DFT results

| compound | symmetry | system | theory | remark | result |
|---|---|---|---|---|---|
| Zn3MnS4 | P3m1 | - | r2SCAN | - | mean atomic volume 20.0 Å^3/atom |
| hexagonal Zr₅Sn₃Se | P6₃/mcm, no. 193 | - | r2SCAN | - | K0 117 GPa |
| orthorhombic Sr₃Cu₂O₅ | Immm, no. 71 | - | r2SCAN+U | - | K0 113 GPa |
| tetragonal ZrSnTe | P4/nmm, no. 129 | - | r2SCAN+rVV10, with independent particles | - | 365 nm k value of the film 2.78; n_film(365 nm) 3.56 |
| tetragonal Ag₂CdGeTe₄ | I4̄2m, no. 121 | temperature: 300 | Boltzmann equation in PET-MAD, on a structure that the potential relaxed and DFT didn't | without scattering by electrons | isotropic average of the lattice thermal conductivity κl at 300 K from MLP-based BTE calculations 1.31 W/m·K; phonon thermal conductivity in the direction of highest conductivity at 300 K from Boltzmann transport calculations with an ML potential 1.33 W/m·K; κL along the lowest-κ direction at 300 K (MLIP, BTE) 1.27 W/m·K; ratio of κL along the most conductive direction to that along the least conductive at 300 K (Boltzmann transport, ML interatomic potential) 1.05; average isotopically pure lattice thermal conductivity at 300 K (BTE, machine-learning potential) 1.32 W/m·K; BTE-calculated a-axis lattice thermal conductivity κL at T = 300 K using a machine learning potential (MLP) 1.33 W/m·K |
| LaP2 | Cc | - | derived from AMSET without the carriers' screening of phonons (r2SCAN's bands fitted to HSE06's, with spin-orbit coupling), and from the phonons' Boltzmann equation (r2SCAN) | - | figure of merit zT at 600 K and optimal electron doping, with κl scaled from its 300 K value 0.264 |
| tetragonal MoO(PO₄) | P4/n, no. 85 | - | HSE06 | - | calculated band-gap energy 2.74 eV |
| monoclinic Zn₃SeS₂ | Cc, no. 9 | - | r2SCAN's bands fitted to HSE06's (with spin-orbit coupling) | - | band gap used in the calculation (HSE06 with spin-orbit coupling) 2.92 eV |
| rhombohedral Sc₄GeTe₃ | R3̄m, no. 166 | spin-orbit: if heavy | the Boltzmann equation for a metal (on r2SCAN's electron-phonon coupling, with PBEsol's spin-orbit correction) | - | resistivity due to phonon scattering at 300 K, calculated with the r2SCAN functional and any correction for spin-orbit interaction 55.28 μΩ·cm; electrical resistivity due to phonon scattering at 300 K in the direction of highest conductivity (r²SCAN plus any spin-orbit coupling correction) 51.05 μΩ·cm; resistivity anisotropy ρ_max/ρ_min (r2SCAN, with any spin-orbit correction) 1.30; r2SCAN electron mean free path at 300 K, including any spin-orbit correction 5.3 nm; electron transport relaxation time τtr at 300 K (Drude model, r2SCAN, incl. any SOC correction) 9.1 fs; r2SCAN square-wire resistivity ρ (w = 8 nm, T = 300 K, any SOC correction included) 79.5 μΩ·cm |
| monoclinic Sr₃Nb₅O₁₅ | C2/m, no. 12 | - | r2SCAN | - | modulus of rigidity 110 GPa; elastic modulus 279 GPa |
| tetragonal Ag₂InGaSe₄ | I4̄, no. 82 | - | DD-r2SCANH with spin-orbit coupling | - | Eg^dir − Eg (DD-r2SCANH) 0.00 eV |
| Mg4CdTe5 | R3m | - | r2SCAN | - | modulus of rigidity 14 GPa; elastic modulus 37 GPa |
| LaZn2 | Imma | - | r2SCAN with the coupling to phonons | - | Sommerfeld coefficient γ (r2SCAN, SOC-corrected where applicable) 13.05 mJ/(mol K²) |
| hexagonal TiCrC₂ | P6₃/mmc, no. 194 | - | r2SCAN | - | modulus of rigidity 191 GPa; elastic modulus 459 GPa |
| SbTeI | C2/m | - | an independent-particle absorption spectrum (r2SCAN, shifted to HSE06's gap) | - | calculated blueshift of the optical absorption onset from the electronic band gap 0.42 eV; 589 nm birefringence 1.423; index of refraction n for 589 nm light 4.57 |
| orthorhombic MoRh₂ (010) | Pnma, no. 62 | - | r2SCAN | - | work function Φ 4.86 eV |